{"compound": "B6C3SeS2", "system": "neutral Se-on-S antisite in a sheet, 36-atom cell", "method": "DFT-HSE06", "remark": "doubtful", "electron affinity [eV]": 3.17}
{"compound": "Cd2SSe2TeZn2", "space_group": "P2, #3", "method": "HSE06@PBE", "calculated VBM–CBM gap [eV]": 1.42}
{"compound": "potassium silver oxide KAgO2", "space_group": "P21/c, #14", "method": "WC", "remark": "doubtful: it includes the strain energy of another functional's geometry", "enthalpy of formation [eV/atom]": -0.63}
{"compound": "CNZr2", "space_group": "P4/mmm, #123", "method": "DFT-PBEsol", "a [Å]": 3.262, "c [Å]": 4.606}